DFT results

1. Ge$_{2}$NY$_{4}$ (I4/mmm, no. 139): PET-OMAD-S (machine-learned potential) arithmetic mean of the Voigt and Reuss shear moduli 50.28 GPa, Hill-averaged Young's modulus 125.9 GPa, c$_{11}$ 186.8 GPa, c$_{12}$ 31.92 GPa, c$_{13}$ 41.44 GPa, c$_{33}$ 158.6 GPa